Simulation summary

We ran DFT-r2SCAN on the (010) facet of MnSc2Se2S2 in Cm, No. 8 and found that its surface energy γ is 0.73 J/m2.
When the (001) surface of PbO in P4/nmm is calculated with DFT-r2SCAN, the surface energy γ is 0.07 J/m2.